{"compound": "Cd₃Zn₃S₄Te₂", "space_group": "#156", "method": "PET-OMat-S (machine-learned potential)", "frequency of the lowest Γ-point optical mode (negative values denote imaginary frequencies) [cm⁻¹]": 22.30, "average lattice thermal conductivity at 300 K [W m⁻¹ K⁻¹]": 4.821, "κL (⊥ c, 300 K) [W m⁻¹ K⁻¹]": 4.990, "κph ∥ c at 300 K [W m⁻¹ K⁻¹]": 4.484, "orientation-averaged phonon thermal conductivity at 300 K for isotopically pure material [W m⁻¹ K⁻¹]": 4.948}
{"compound": "Ag₃SiF₇", "space_group": "#8", "system": "+4.5% (100) biaxial strain, out-of-plane dimension fixed", "method": "DD-r2SCANH+SOC", "calculated band gap [eV]": 5.31}